1. TiPd₄Al₃(112̄0) surface in R3̄m, film 10.9 angstroms in thickness: r²SCAN+SOC work function 4.57 eV
2. Na₆OTe₂(101̄0) surface in P3̄m1, film 11.8 angstroms in thickness: MACE-MPA-0 (machine-learned potential) surface energy 0.35 J/m²
3. Sc5AsSe5 in C2/m, (100) surface, 11.4 Å film: HSE06 work function 3.59 eV
4. Sb₂Sc₂Se₃Te₃ in Cm: LDA computed band gap 0.53 eV